First-principles data

Q: What does rev-vdW-DF2 give for an ordered monolayer of the alkyne C8H6 (R-C≡CH → RCC* + ½ H2, R = phenyl) on bare Al(111) substrate (coverage 4.15 molecules nm⁻², 2 per surface cell) (remark: this kind of calculation missed its lab check; such tilts were far too large)?
A: The average chain tilt angle with respect to the surface normal is 29 °.